Calculated properties

Crystal  Symmetry  Functional  Remark  Formation enthalpy [eV/atom]
RuSbZr  P31m  rSCAN  doubtful: it includes the strain energy of another functional's geometry  -0.6
MoReTe6Ti  Cm  BEEF-vdW  doubtful: it includes the strain energy of another functional's geometry  -0.2
WCoNi2Si5  Imm2  RPA@r²SCAN  -  -0.1
FeW3  Fm-3m  LDA  -  0.2
IrSiTi  Pnma  PET-MAD-S 1.6 (machine-learned potential)  -  -1.1
CHf2N4  P-3m1  PBEsol  -  -1.3
Cu7La3Pd2  R-3m  r2SCAN  -  -0.3
Ag2Co4TaTi  P-4m2  TM  doubtful: it includes the strain energy of another functional's geometry  0.1
AuHf2SbTi4  Pm  PET-OMat-S (machine-learned potential)  -  -0.3
Cl4I2Rb2Sn  I4/mmm  MACE-MPA-0 (machine-learned potential)  -  -1.4
CoFeNi10Pd4  C2/m  HSE06  doubtful: it includes the strain energy of another functional's geometry  -0.1
Y2AuZn3  P4mm  r2SCAN  -  -0.4